Compound, Symmetry, System, Method, Remark, Result, observed
ScLiSe2, R3m, -, optB88-vdW, -, electron effective mass m* 0.88 m_0, -
rhombohedral SnHgSe2, R3m, -, rVV10, -, softest optical mode frequency at q = 0 (negative if unstable) 20.86 cm-1, -
trigonal Al3PAs2, P3m1, +2.4% (0001) biaxial strain, LDA, -, calculated direct band gap 1.723 eV, -
ScCuZnAl, F-43m, -, HSE06, -, bulk modulus K 98 GPa, -
chalcopyrite BeSiN2, -, -, r2SCAN50, -, calculated direct band gap 7.879 eV, -
GaB3Sb2As2, Cm, -, PBEsol, -, softest optical mode frequency at q = 0 (negative if unstable) 34.12 cm-1, -
tetragonal SiGe9, I-4m2, +0.8% uniaxial strain parallel to [110], PET-OMAD-S (machine-learned potential), without LO-TO splitting, highest phonon wavenumber at q = 0 (without LO–TO splitting) 378 cm-1, -
NaCl-type LaO, -, +1.5% (001) biaxial strain, HISS+SOC, -, calculated Eg 0.00 eV, "unstrained LaO (NaCl type, Fm-3m): band gap = 0 eV (metallic, no gap)"